Fe4Ni5 (I4/mmm)
functional: r²SCAN
magnetic moment per atom: 1.73 μ_B/atom

NiZr(BO3)2 (R-3)
functional: r²SCAN
E_f: -2.63 eV/atom

Ni2FeS3 (P6_3/mcm)
functional: r2SCAN with the gap of HSE06, with independent particles
optical constant k of the film at 193 nm: 1.06
film RI at 193 nm: 2.18

Hf5CN4 (I4/m)
functional: r²SCAN
root-mean-square band velocity at E_F: 9.35 10⁵ m/s
unscreened plasma frequency along a: 7.12 eV
plasma energy along the b direction: 7.12 eV
c-axis plasma frequency: 7.96 eV